1. the reaction MoH2* → MoH* + H* on Mo(111): rev-vdW-DF2 (remark: this method missed its lab check) activation energy (E$_{a}$) relative to the adsorbed reactant state 0.32 eV
2. amorphous In-Ga-Zn oxide (In:Ga:Zn = 3:1:1), O atom (bonded to 3 In; to 4 In without the defect; 3.22 Å from the defect) at interstitial H (charge -1; as H on metal; nearest metals In at 1.8 Å, Ga at 1.9 Å, In at 2.8 Å, In at 3.0 Å and In at 3.2 Å): LAK on r2SCAN geometries (remark: such values missed their lab check; a learned potential made the glass; usually not the lowest form at this charge) ¹⁷O C_Q 2.63 MHz
3. aqueous-phase oxidative attack of H$_{2}$O$_{2}$ on the Ge–Ge bond of a Ge(GeH$_{3}$)$_{2}$F-GeH$_{3}$ cluster representing germanium, explicit solvation by 3 extra waters, 1 molar etchant, oxidation in more than one elementary step: ωB97M-V/SMD//B3LYP-D4 (remark: this method missed its lab check; ωB97M-V's barriers for Ge and SiGe are far above those from measured etch rates) gas-phase electronic energy term in the Gibbs free energy barrier ΔG‡ at 25 °C 50.1 kJ mol⁻¹, continuum solvation term of the activation Gibbs energy ΔG‡ at 25 °C 29.9 kJ mol⁻¹, ΔZPE‡ at 25 °C 0.1 kJ mol⁻¹, thermal enthalpy correction to ΔG‡ (excluding ZPE) at 25 °C 0.8 kJ mol⁻¹, entropic component of the activation free energy (−TΔS, 25 °C) 52.9 kJ mol⁻¹
4. methylated amorphous SiO$_{2}$ with 2.8 Si-CH$_{3}$/nm² and 1.4 OH/nm² (model of SiOCH), reaction Ru(tmm)(CO)3 → Ru(tmm)(CO)2* + CO (Ru(tmm)(CO)3 = tricarbonyl(trimethylenemethane)ruthenium) at a full inhibitor layer of butyltrihydroxysilane (bound by Si(nBu)(OH)3 → SiC4H11O3* + H*; 2.8 per nm²), in-plane cell area 1.45 nm²: ωB97M-V//r2SCAN+rVV10 (remark: not checked against measurements; a surface atom is drawn up, over an unknown barrier; an unconfirmed saddle; one patch of a glass that a learned potential made; the slab may have a lower form) transition-state level, with the zero of energy at the separated reactants 1.14 eV, activation barrier from the adsorbed state 1.81 eV, ΔE$_{TS}$, inhibited minus uninhibited surface, each at its best site 0.02 eV
5. gaseous SnCl2(C2H4)⁺, doublet, cation of: dichloro(ethylene)tin: ωB97X-D3(BJ) net Hirshfeld charge on the Sn atom 0.69 e, Hirshfeld (stockholder) charge of each Cl atom -0.05 e, Hirshfeld charge on the C2H4 ligand 0.41 e, Hirshfeld ρ$_{s}$(Sn) 0.52, Hirshfeld spin on each Cl 0.16, Hirshfeld spin population on the ethylene ligand 0.16
6. Ti at the coincidence-site interface formed by Cu(111) and wurtzite-type AlN(000-1) with N termination, 0.72 nm² of interface per solute atom, surface cell ratio 13:9, relative rotation 13.9°, residual AlN strain -2.2% / -2.2%: r2SCAN (remark: this method missed its lab check; an idealized interface, with no sites tried inside the AlN; the fracture surfaces are metastable; the conductor would break within itself first) Rice-Wang strengthening energy per solute atom (positive = strengthening, negative = embrittling), solute remaining on the Cu surface 1.62 eV, change in work of separation per area for cleavage that leaves the solute on copper 0.36 J m-2
7. TiSi2 (space group Fddd), W migration by the vacancy mechanism, on Ti's site, paired with a vacancy of Ti, axes a < b < c: PBEsol on r2SCAN geometries (remark: not checked against measurements; activation energies built on it missed their lab check) migration energy for three-dimensional diffusion 5.53 eV, highest saddle-point energy for solute jumps, relative to the most stable solute–vacancy pair 5.53 eV
8. reaction Al(CH3CH(CH3)O)(N(CH3)2)2* → Al(CH3CH(CH3)O)(N(CH3)2)* + N(CH3)2* on Al-terminated γ-TiAl(110): RPBE//rev-vdW-DF2 activation energy (E$_{a}$) relative to the adsorbed reactant state 0.52 eV, TS energy vs. gas-phase reactant -0.76 eV
9. aqueous-phase Si–O bond-breaking reaction between HF and Si(OH)$_{3}$-OH, 1 further explicit water, etchant at 1 mol/L, associative path: ωB97M-V/C-PCM//B3LYP-D4 (remark: this method missed its lab check; the change with temperature is unreliable) base-10 logarithm of the per-bond Eyring rate in s⁻¹ at 80 °C and an etchant concentration of 1 mol L⁻¹ -1.3
10. fluorinated (-111) face of monoclinic-phase ZrO$_{2}$ carrying 18.0 fluorine atoms per square nanometer, surface F atom (bonded to Zr; level with the surface's top heavy atom; one of 3 alike): r2SCAN+rVV10 (remark: the surface is metastable, as it has a lower form) interatomic distance between bonded F and Zr atoms 1.89 Å
11. splitting of surface-bound CH$_{2}$N into surface-bound HCN and one hydrogen adatom on the nickel/silicon-terminated (010) face of NiSi (b the shortest axis, c the longest): harmonic transition-state theory on rev-vdW-DF2 (remark: this method missed its lab check on barriers) log10 k$_{f}$(200 °C) in s⁻¹ 3.8, log10 k$_{f}$(300 °C) in s⁻¹ 5.5, log10 k$_{f}$(400 °C) in s⁻¹ 6.7, 300 °C reverse rate constant per site at unit coverages, log10(k/s⁻¹) 4.9
12. diamond cubic silicon (space group Fd-3m, #227), tungsten interstitial, 1e20 neutral defects per cm³ at 300 K, in the relaxation time approximation: HSE06 (partly with r2SCAN force constants) + T-matrix and Boltzmann transport (remark: the same calculation in r2SCAN missed its lab check; from a small supercell, whose images affect the defect strongly) frequency at which the cumulative κ$_{L}$ reaches 50% of its total 1.1 THz, phonon mean free path at 50% cumulative thermal conductivity 1100 nm
13. Si–Si bond scission by H$_{2}$F$_{3}$⁻ in water for the silicon model cluster Si(SiH$_{3}$)F$_{2}$–SiH$_{3}$, explicit solvation by 3 further H2O, 1 mol dm⁻³ etchant, associative mechanism as an alternative to the lowest route found: ωB97M-V/C-PCM//B3LYP-D4 (remark: this method missed its lab check; rough, as a constrained structure stands in for a saddle) Gibbs energy of activation at 25 °C taken as the largest increase from the reactants or any preceding minimum 83.8 kJ mol⁻¹
14. the reaction (Cp)* → cyclo[CCHCHCHCH]* + H* on Si-terminated tetragonal MoSi2(112): harmonic transition-state theory on r2SCAN+rVV10//rev-vdW-DF2 (remark: the same calculation in rev-vdW-DF2 missed its lab check on barriers) 300 °C reverse rate constant per site at unit coverages, log10(k/s⁻¹) -1.2
15. GaN (wurtzite), Mg content 16.7% and Si content 16.7% of cation sites, (0001) film, 0% epitaxial strain, one Ga$_{32}$Mg$_{8}$Si$_{8}$N$_{48}$ SQS supercell: r2SCAN+rVV10 (remark: not checked against measurements) low-frequency dielectric constant for E ⊥ c, clamped cell 9.47, static dielectric constant along c at fixed strain 10.46
16. Al,Si-codoped polar orthorhombic (Pca2_1) ZrO$_{2}$ with Al on 12.5% and Si on 6.25% of the cation sites and compensating vacancies on 3.12% of the O sites, no applied stress, random alloy modelled by one Zr$_{26}$Al$_{4}$Si$_{2}$O$_{62}$ SQS, single-domain, axis convention: 1 the longest axis, 3 parallel to P on the fluorite-referenced branch: PBEsol (remark: not checked against measurements; the polar phase is strongly distorted) elastic tensor component C$_{11}$ 211 GPa, elastic tensor component C$_{22}$ 310 GPa, elastic tensor component C$_{33}$ 320 GPa, elastic tensor component C$_{23}$ 120 GPa, elastic tensor component C$_{13}$ 89 GPa, elastic tensor component C$_{12}$ 103 GPa
17. CuI* → Cu* + I* on Cu(111): optB88-vdW//rev-vdW-DF2 (remark: the same calculation in rev-vdW-DF2 missed its lab check) activation energy (E$_{a}$) relative to the adsorbed reactant state 0.12 eV, TS energy vs. gas-phase reactant -2.49 eV
18. amorphous InGaZnO4 (cooled at 270 K/ps), O atom (bonded to 1 In, 1 Ga and 1 Zn; 3.54 Å from the defect) at an O vacancy holding one H (charge +1; as H on metal; the missing O was bonded to 2 In, 1 Ga and 1 Zn; nearest metals Ga at 1.8 Å, Zn at 2.2 Å, In at 2.6 Å, In at 2.8 Å and Ga at 3.3 Å): r2SCAN (remark: such values missed their lab check; a learned potential made the glass) ¹⁷O C_Q 5.20 MHz, quadrupolar asymmetry parameter η$_{Q}$ 0.40
19. an O vacancy near the interface of SiO2 on Si0.5Ge0.5(001) strained to Si, 0.7 Å into the amorphous SiO2 from interface 2, at a site bonded to 2 Si: HSE06 (remark: one site in one model; one charge is only metastable; this method missed its lab check) position of the vertical +2 → +1 level above the top of the valence band of Si$_{0.5}$Ge$_{0.5}$ 0.06 eV, E$_{rel}$ (q: +2 → +1, after the vertical transition) 0.50 eV, configuration-coordinate difference ΔQ between the +2 and +1 charge states 3.2 amu^½ Å
20. amorphous In-Ga-Zn oxide (In:Ga:Zn = 1:3:2), O atom (bonded to 1 In, 1 Ga and 2 Zn; 3.53 Å from the defect) at interstitial H (charge +1; as a hydroxyl; nearest metals Ga at 2.4 Å, Zn at 2.5 Å, Zn at 2.8 Å, Zn at 2.9 Å and Zn at 2.9 Å): r2SCAN (remark: such values missed their lab check; a learned potential made the glass) ¹⁷O C_Q 2.08 MHz, quadrupolar asymmetry parameter η$_{Q}$ 0.35
21. surface step SiHI$_{3}$(ads) → SiHI$_{2}$(ads) + I(ads) on CsCl-structured RuSi(110) with mixed Ru/Si termination: harmonic transition-state theory on RPBE//rev-vdW-DF2 (remark: it probably has a faster way to split; DFT didn't follow the whole path) 300 °C reverse rate constant per site at unit coverages, log10(k/s⁻¹) -4.3, log10 of the reactive uptake coefficient per gas-surface collision at T = 300 °C -9.6
22. one Ru atom on suspended graphene with a C mono-vacancy under 2% tensile biaxial strain: r2SCAN+rVV10 (remark: this method missed its lab check) −ΔE$_{ads}$ at the most stable site, relative to the free atom 8.96 eV, penetration transition-state energy vs. free atom -5.89 eV, energy at the most stable site relative to bulk Ru -2.29 eV, relative energy of the pass-through transition state (zero: Ru atom in its bulk) 0.78 eV, energy at the global minimum site vs. adatom on the pristine sheet -7.27 eV, transition-state energy of through-layer migration, adatom on the pristine layer as reference -4.19 eV
23. the gas-phase dissociative ionization e⁻ + MoO2(NH2) → MoO(NH2) + O⁺ + 2 e⁻: CCSD(T)//ωB97X-D3(BJ) (remark: not checked against measurements; a large triples correction) reaction threshold energy from thermochemistry at 0 K 20.19 eV
24. vapor-phase conversion of Ru(C$_{6}$H$_{6}$) into Ru(C$_{6}$H$_{6}$)(SiH$_{3}$)$_{2}$ via Si$_{2}$H$_{6}$ oxidative addition: ωB97X-D3(BJ) (ωB97X-V for some structures) (remark: a species has a lower, rearranged form; the bond is only partly broken in the product; a species is a high-lying triplet, not what would really form) Δ$_{r}$S(298 K, 1 bar) -140.8 J/(mol K), reaction zero-point energy change ΔE$_{ZPE}$ 7.5 kJ mol⁻¹
25. amorphous In-Ga-Zn-O (In:Ga:Zn = 5:1:6), O atom (bonded to 2 In and 2 Zn at 2.01 to 2.17 Å), defect-free quenched configuration #1: LAK on r2SCAN geometries (remark: such values missed their lab check; a learned potential made the glass) ¹⁷O C_Q 2.69 MHz
26. RuTi (space group Pm-3m, #221), vacancy-mediated migration of aluminum, substitutional on the Ru site, paired with V_Ru: RPBE on r2SCAN geometries (remark: not checked against measurements; a structure wasn't relaxed in its final electronic state; an upper bound; activation energies built on it missed their lab check) migration energy for three-dimensional diffusion 3.97 eV, highest saddle-point energy for solute jumps, relative to the most stable solute–vacancy pair 2.30 eV
27. amorphous In-Ga-Zn-O (In:Ga:Zn = 4:1:1), In atom (bonded to 5 O at 2.06 to 2.29 Å), defect-free quenched configuration #2: HSE06 on r2SCAN geometries (remark: such values missed their lab check, which had only other elements; a learned potential made the glass; the sign means little, as η is near 1) indium-115 quadrupolar coupling C_Q -136 MHz
28. Mg-doped antipolar orthorhombic Pbca ZrO$_{2}$ with 3.12% Mg on the cation sites and 1.56% charge-compensating O vacancies on the O sites, cell and ions relaxed to zero stress, single Zr$_{31}$MgO$_{63}$ SQS cell: PBEsol (remark: not checked against measurements) shortest edge length of the pseudo-cubic unit cell 5.020 Å, intermediate pseudocubic lattice parameter 5.083 Å, longest pseudocubic lattice parameter 5.240 Å
29. HfZrO4 (space group P-1), Cr on Zr's site, an ordered alloy: DD-RSH-CAM (remark: this method missed its lab check on levels) luminescence band width at 300 K for capture of a hole by the defect with charge -2 0.92 eV
30. reaction cyclo[CCCHCHCH]* → CHCHCCCH* on Co/Si-terminated CoSi(100) precovered with 16.2 Si per nm², slab cell with a surface area of 1.17 nm²: harmonic transition-state theory on RPBE//rev-vdW-DF2 (remark: the surface itself rearranges; the layer rearranges into a lower form than its reference; the barrier may be far too high, as the path may not begin at the reactant's lowest pose; the layer is metastable) log10 k$_{f}$(200 °C) in s⁻¹ -20.5, log10 k$_{f}$(300 °C) in s⁻¹ -14.7, log10 k$_{f}$(400 °C) in s⁻¹ -10.6
31. amorphous In-Ga-Zn-O (In:Ga:Zn = 1:3:6), O atom (bonded to 1 In and 3 Zn; 3.33 Å from the defect) at an O vacancy (charge 0; the missing O was bonded to 4 Zn; nearest metals Zn at 1.6 Å, Zn at 1.7 Å, Zn at 1.8 Å, Zn at 1.9 Å and Zn at 2.7 Å): LAK on r2SCAN geometries (remark: such values missed their lab check; a learned potential made the glass) ¹⁷O C_Q -3.70 MHz
32. Al$_{2}$O$_{3}$ glass, one N2 molecule: transition-state theory on r2SCAN on r2SCAN+rVV10 geometries (remark: not checked against measurements; a learned potential made the glass; for the intact gas, which may also react with the glass; uncertain by an order of magnitude or more; a real film may be far more permeable; in some cells a lower path may be missing, or the gas is partly an ion, which semilocal DFT favours, or one of the path's saddles is unconfirmed, so the barrier may be too low, or the gas only turns or shifts at the saddle) base-10 logarithm of the dilute-gas permeability P in mol/(m s Pa) at 25 °C, median across 5 cells -108.1, base-10 logarithm of the dilute-gas permeability P in mol/(m s Pa) at 200 °C, median across 5 cells -74.1, base-10 logarithm of the dilute-gas permeability P in mol/(m s Pa) at 400 °C, median across 5 cells -56.9